Computed values

We ran r2SCAN on a Ga atom (bonded to 4 O; 2.76 Å from the defect) at interstitial H (charge -1; as H on metal; nearest metals Zn at 1.6 Å, Zn at 2.0 Å, In at 2.7 Å, Ga at 2.8 Å and Zn at 3.1 Å) in amorphous InGaZnO4 (cooled at 270 K/ps) (remark: such values missed their lab check; a learned potential made the glass; usually not the lowest form at this charge; includes a lasting rearrangement of the glass) and found that its ⁷¹Ga quadrupolar coupling constant C_Q is -16.3 MHz and its electric field gradient asymmetry parameter is 0.84.